zinc-blende GaAs (space group F-43m), N on As's site next to Si on Ga's site, charge 0, spin 1/2, about Cs symmetry, nucleus: As with 1 Si at 2.45 Å and 3 Ga at 2.48 to 2.51 Å, 2.45 Å from the atom with the most spin, mean of 2 alike / r2SCAN on HSE06 geometries (remark: this charge is never the stable one; probably depends on the cell's size) / arsenic-75 quadrupolar coupling constant CQ 64.2 MHz / N↑ − N↓ in the atom's Voronoi cell 0.025 electrons